Computed values

When a neutral vacant N site in FeCr7N8 (#10) (N-rich limit) is calculated with DFT (r2SCAN), the E_f is 0.83 eV.